Computed values

PtRh₄Mg₅ (P4/mmm); DFT-PBEsol; formation energy -0.5 eV per atom
Al₃Sr₂ (Cmcm); AM05 (remark: doubtful: it includes the strain energy of another functional's geometry); formation energy -0.1 eV per atom
Hg₄MgSe₃STe (C222₁); DFT (r2SCAN); formation energy -0.5 eV per atom
WNi3 (I4/mmm); optB86b-vdW (remark: doubtful: it includes the strain energy of another functional's geometry); formation energy -0.1 eV per atom
Zr₂CSi (Pmn2₁); DFT-PBEsol; formation energy -0.6 eV per atom
AlZnY₂ (Fm-3m); vdW-DF-C09 (remark: doubtful: it includes the strain energy of another functional's geometry); formation energy -0.4 eV per atom
Au₄Lu (I4/m); BEEF-vdW (remark: doubtful: it includes the strain energy of another functional's geometry); formation energy -0.5 eV per atom
WCl₃Br (Immm); rVV10; formation energy -1.0 eV per atom
NiIr₃La₂ (R-3m); DFT (r2SCAN); formation energy -0.7 eV per atom
Ta5Mn4Fe (P4/mmm); hybrid DFT (HSE06) (remark: doubtful: it includes the strain energy of another functional's geometry); formation energy 0.3 eV per atom
InAl₃Sc₈Se₄ (R-3m); DFT (r2SCAN); formation energy -1.1 eV per atom
AuYbSb (P6₃mc); SCAN+rVV10 (remark: doubtful: it includes the strain energy of another functional's geometry); formation energy -1.1 eV per atom
SnGaMn (I4/mmm); DFT (r2SCAN) (remark: doubtful); formation energy -0.1 eV per atom
WTaS₂Se₂ (Cm), isolated sheet, 1-layer; r2SCAN+SOC (remark: doubtful: it includes the strain energy of another functional's geometry); formation energy -0.9 eV per atom
Y₅LaSb₃As₃ (Cm); DFT (r2SCAN); formation energy -1.6 eV per atom
W₅Ti₂C₃N₄ (P3m1); vdW-DF-cx (remark: doubtful: it includes the strain energy of another functional's geometry); formation energy -0.7 eV per atom